Calculated properties

| compound | case | method | remark | result |
|---|---|---|---|---|
| gaseous W(CO)5(N2)⁻ | doublet, in loosely held pieces, anion of: pentacarbonyl(dinitrogen)tungsten | ωB97X-D3(BJ) | - | shortest tungsten–carbon distance 1.947 angstrom; shortest tungsten–nitrogen distance 4.495 angstrom |
| gaseous Mo(PhEt)(CO) | name: carbonyl(ethylbenzene)molybdenum | binary-encounter-Bethe (BEB) theory on Hartree-Fock orbitals with an ωB97M-V threshold | not checked against measurements; Hartree-Fock's electronic state may differ from DFT's | total ionization cross section at an incident electron energy of 8 eV 0.824 Å²; total ionization cross section at an incident electron energy of 10 eV 2.33 Å²; total ionization cross section at an incident electron energy of 12 eV 3.94 Å²; total ionization cross section at an incident electron energy of 15 eV 6.65 Å²; total ionization cross section at an incident electron energy of 20 eV 12.0 Å²; total ionization cross section at an incident electron energy of 30 eV 19.9 Å² |
| clean ruthenium (0001) surface | reaction Zr(NMe2)4 → Zr(NMe2)3* + NMe2* (Zr(NMe2)4 = tetrakis(dimethylamido)zirconium), in-plane cell area 1.01 nm² | optB88-vdW//r2SCAN+rVV10 | not checked against measurements | energy of the adsorbed products relative to the separated reactants -3.34 eV |
| substitutional N at the O site in a-InGaZnO with In:Ga:Zn = 3:2:1 | on a host O site, original nearest neighbours Ga (1.86 Å), Ga (1.95 Å) and In (2.15 Å) | HSE06 (relaxed in HSE06) | a learned potential made the glass; not checked against measurements, and a related check on crystals missed; one site in one model | effective correlation energy U_eff 0.18 eV |
| a-InGaZnO₄ at a low density of 5.24 g/cm³ | Zn atom (bonded to 3 O and 1 H; to 4 O without the defect; 1.98 Å from the defect) at an O vacancy holding one H (charge +1; as H on metal; the missing O was bonded to 2 Ga and 1 Zn; nearest metals Ga at 1.8 Å, Zn at 2.0 Å, Ga at 2.7 Å, Zn at 3.1 Å and Zn at 3.6 Å) | DFT-r2SCAN | not checked against measurements; a learned potential made the glass; without the cell's charged background, about 0.2 eV higher per unit of positive charge; with the core hole its sign may differ | initial-state Zn 1s core-level shift (CLS) from the mean Zn binding energy in the defect-free film 0.36 eV; initial-state ΔBE(Zn 1s) vs. the same atom without the defect 0.49 eV |
| c-BN | P-on-B substitution (P_B), charge state 0, 1×10²⁰ defects per cm³ | PBEsol (partly with r2SCAN force constants) + T-matrix and Boltzmann transport | the same calculation in r2SCAN missed its lab check; from a small supercell, whose images affect the defect strongly | phonon thermal conductivity at 300 K with the defect's mass mismatch but unchanged force constants 517 W/m-K; lattice thermal conductivity at 300 K with defect scattering from force-constant changes only 426 W/m-K |
| single platinum atom on the (110) face of tantalum | adsorption only, no surface reaction | DFT-PBEsol | the same calculation in r2SCAN+rVV10 missed its lab check; the program warned about an electronic state | atomic binding energy to the surface, referenced to the atom in vacuum (positive if bound) 7.66 eV |
| unimolecular decomposition of N₂H₂(g) to N₂H(g) and H(g) | parent molecule: diazene | ωB97M-V//ωB97X-D3(BJ) | not checked against measurements | BDE at 0 K 2.64 eV |
| gaseous Ru(allyl)⁺ | triplet, cation of: (allyl)ruthenium | ωB97X-D3(BJ) | - | Hirshfeld charge on Ru 0.75 e; total Hirshfeld charge of the allyl fragment 0.25 e; Hirshfeld atomic spin population of ruthenium 1.99; Hirshfeld spin population on the allyl ligand 0.01 |
| HNO3 adsorbed on bare Cu(111) | coverage 1.14 per nm², intact | r2SCAN+rVV10 | at best metastable, as a reacted form is lower in r2SCAN+rVV10 | shortest O_ads–Cu_surf bond distance 1.95 angstrom; shortest N_ads–Cu_surf bond distance 1.96 angstrom; largest N-O bond length change, adsorbed minus free molecule 0.340 angstrom; largest O-H bond length change, adsorbed minus free molecule 0.005 angstrom |
| gaseous NbOBr3 | - | PBE0-D3(BJ) | - | dipole moment 1.16 D; HOMO energy, E_HOMO -8.99 eV; calculated HOMO-LUMO separation 5.59 eV; E_ZPVE 15.7 kJ/mol; standard molar entropy S°_m(298 K) 383 J/(mol K); harmonic ν̃ of the most intense IR band 1052 1/cm |
| gaseous AlCl(NMe2)2⁺ | doublet, cation of: chlorobis(dimethylamido)aluminium | ωB97X-D3(BJ) | - | r(Al-Cl) 2.052 angstrom; length of the shortest bond between central Al and ligand N 1.730 angstrom; largest Al–N separation between centre and ligand 1.919 angstrom; smallest Cl–Al–N valence angle 110 degrees; max. bond angle Cl-Al-N 134 degrees; N–Al–N angle 117 degrees |